First-principles data

Within PBEsol, the (100) surface of Cs2AuH5 [I4mm] (9.3 Å film) is found to have a surface energy of 0.15 J/m2. Within r2SCAN, the (0001) surface of YPt2Pd3 [R-3m] (14.0 Å film) is found to have a surface energy of 1.53 J/m2. The (11-20) surface of Al5As3Sb2 [R3m] (4.1 Å film) was studied in PET-MAD-S 1.6 (machine-learned potential), where its surface energy equals 0.58 J/m2. Within r2SCAN+SOC, the (001) surface of SrGeN2 [P21/c] (13.1 Å film) (remark: doubtful: it includes the strain energy of another functional's geometry) is found to have a surface energy of 1.28 J/m2. Within PET-OMAD-S (machine-learned potential), the (010) surface of Pb2SeTe [C2/m] (17.8 Å film) is found to have a surface energy of 0.35 J/m2. The (11-20) surface of BaAuSn [P63/mmc] (7.0 Å film) was studied in MACE-MPA-0 (machine-learned potential), where its surface energy equals 0.56 J/m2. Within MACE-MPA-0 (machine-learned potential), the (0001) surface of Ag3Zn3In [P63/m] (7.0 Å film) is found to have a surface energy of 0.59 J/m2. the CrSrF6(11-20) surface [No. 166] (10.7 Å film) was studied in PBEsol, where its surface energy equals 0.16 J/m2. The (110) surface of In2PAs [P4/mmm] (5.6 Å film) was studied in HSE06 (remark: doubtful: it includes the strain energy of another functional's geometry), where its surface energy equals 0.34 J/m2. Within PET-OMAD-S (machine-learned potential), the Au2Pt(11-20) surface [No. 164] (4.3 Å film) is found to have a surface energy of 1.65 J/m2. Within LDA, the zirconium titanate(110) surface [No. 109] (7.1 Å film) (remark: doubtful: it includes the strain energy of another functional's geometry) is found to have a surface energy of 1.29 J/m2. Within r2SCAN, the (100) surface of Ni5Ga2Si [I4/mmm] (9.1 Å film) is found to have a surface energy of 1.75 J/m2. Within r2SCAN+rVV10, the Sn2InNi2(100) surface [No. 59] (4.4 Å film) is found to have a surface energy of 1.02 J/m2. the WZnN2(11-20) surface [No. 194] (4.3 Å film) was studied in PET-OMat-S (machine-learned potential), where its surface energy equals 2.07 J/m2. The (010) surface of Be2HgZnSe4 [Cm] (5.8 Å film) was studied in r2SCAN, where its surface energy equals 0.32 J/m2. the Fe2BaSi2(101) surface [No. 139] (11.4 Å film) was studied in LDA (remark: doubtful: it includes the strain energy of another functional's geometry), where its surface energy equals 1.88 J/m2. Within HSE12, the BeCsCl3(110) surface [No. 12] (7.0 Å film) (remark: doubtful: it includes the strain energy of another functional's geometry) is found to have a surface energy of 0.10 J/m2. Within PBEsol, the CoFe6(001) surface [No. 139] (9.8 Å film) is found to have a surface energy of 2.98 J/m2. the Ga3PtSr(100) surface [No. 63] (6.3 Å film) was studied in PBEsol, where its surface energy equals 1.19 J/m2. Within MS1, the (110) surface of VWMoRu [F-43m] (8.7 Å film) (remark: doubtful: it includes the strain energy of another functional's geometry) is found to have a surface energy of 2.99 J/m2. the BiPd2Sr(010) surface [No. 33] (9.7 Å film) was studied in MS1 (remark: doubtful: it includes the strain energy of another functional's geometry), where its surface energy equals 0.85 J/m2. the AlNaSe2(110) surface [No. 122] (11.7 Å film) was studied in PET-OMat-S (machine-learned potential), where its surface energy equals 0.38 J/m2. Within HSE06, the Sn2Co4ScGe4(100) surface [No. 121] (9.7 Å film) (remark: doubtful: it includes the strain energy of another functional's geometry) is found to have a surface energy of 1.58 J/m2. The (11-20) surface of Au4In2Sb [R-3m] (3.6 Å film) was studied in HSE12 (remark: doubtful: it includes the strain energy of another functional's geometry), where its surface energy equals 0.49 J/m2. Within HISS, the HgCd4SeTe4(010) surface [No. 8] (6.8 Å film) (remark: doubtful: it includes the strain energy of another functional's geometry) is found to have a surface energy of 0.27 J/m2. Within r2SCAN, the α-quartz silicon dioxide(0001) surface [No. 154] (7.3 Å film) is found to have a surface energy of 2.59 J/m2. Experiment gives SiO2 (quartz, P3121) a mean surface energy of 0.78 J/m² (powder). Within vdW-DF3-opt2, the Al4GaN2As3(11-20) surface [No. 160] (7.3 Å film) (remark: doubtful: it includes the strain energy of another functional's geometry) is found to have a surface energy of 0.27 J/m2. Within LDA, the Mg5SrP4(11-20) surface [No. 164] (8.4 Å film) (remark: doubtful: it includes the strain energy of another functional's geometry) is found to have a surface energy of 0.97 J/m2. the fergusonite yttrium orthotantalate(110) surface [No. 15] (4.7 Å film) was studied in HSE06, where its surface energy equals 1.04 J/m2. the AuScBa(101) surface [No. 129] (12.1 Å film) was studied in r2SCAN, where its surface energy equals 0.80 J/m2. Within WC, the ZnMg2Si(010) surface [No. 38] (11.7 Å film) (remark: doubtful: it includes the strain energy of another functional's geometry) is found to have a surface energy of 1.08 J/m2. Within LDA, the (010) surface of Li4CuNCl2 [Immm] (14.7 Å film) is found to have a surface energy of 0.58 J/m2.